We ran PBEsol on BAs in P63/mmc and found that its DOS near EF (about ±0.2 eV) is 0.316 states/eV per atom, its average vF is 11.30 10⁵ m/s and its energy relative to zinc blende is 942.1 meV per atom.
We ran LDA (VWN) on MoMn2Al in No. 225 (under biaxial strain of -4.5% in the (001) plane) and found that its DOS near EF (about ±0.2 eV) is 1.139 states/eV per atom, its average vF is 2.137 10⁵ m/s, its spin polarization near the Fermi level is -36.73 % and its maximum spin magnetic moment on a single atom is 0.971 μB.